First-principles data

We ran HSE on Al$_{6}$P$_{3}$As$_{2}$Sb (Cm) and found that its computed widest band gap in the vicinity of the Fermi level is 1.538 eV and its computed gap between the highest occupied and lowest unoccupied levels is 1.538 eV. We ran HSE on HfZr3In4N8 (I4mm) and found that its DOS within ~0.4 eV of E$_{F}$ is 0.140 states/eV per atom. When the (010) facet of NaAuSe$_{2}$ (P2$_{1}$/c) (thickness t = 4.2 Å) is calculated with vdW-DF-cx, the electron affinity is 3.48 eV. When CsSnF$_{2}$Br (Cm) is calculated with HSE (remark: doubtful: it includes the strain energy of another functional's geometry), the ΔE$_{f}$ is -2.14 eV atom⁻¹.